HISS run on germanium vacancy (V_Ge) near the interface of SiO2 with (001)-oriented Si0.75Ge0.25 biaxially strained to match silicon, 0.5 Å into the Si0.75Ge0.25 from interface 1, at a site bonded to 1 Ge + 3 Si (remark: one site in one model; one charge is only metastable; includes a wider rearrangement of the stack; a lower state of another sort isn't counted; the same calculation in HSE06 missed its lab check) finished: transition level above valence band of Si0.75Ge0.25 (0/-2) = 1.90 eV, transition level above valence band of Si0.75Ge0.25 (-1/-2) = 1.91 eV
r2SCAN run on monoclinic hafnium oxide, Ag substituting for Hf (Ag_Hf), net spin 1 μB at charge -2 and 0 μB at charge -3 (remark: the host also self-traps holes; from an extrapolated curve; such barriers missed their lab check, and real ones can be far lower) finished: classical capture barrier from the configuration-coordinate curves (hole capture at charge -3) = 1.00 eV
a collision-limit estimate on PBE0-D3(BJ) run on gas-phase reaction [ZnMe(OH)]2 → 2 ZnMe(OH) (remark: not checked against measurements) finished: log10 of an upper bound on the high-pressure rate constant in s⁻¹ (200 °C) = 3.3, log10 of an upper bound on the high-pressure rate constant in s⁻¹ (300 °C) = 5.8, log10 of an upper bound on the high-pressure rate constant in s⁻¹ (400 °C) = 7.6
r2SCAN+rVV10 run on hexafluoroacetylacetone (enol) adsorbed on fluorinated α-Al2O3(0001), with 15.3 bridging F per nm², coverage 0.73 per nm², intact finished: deformation energy of the surface = 0.01 eV, deformation energy of the adsorbate = 0.03 eV, interaction energy of the deformed adsorbate and surface = -0.61 eV, nonlocal dispersion term of the adsorption energy = -0.43 eV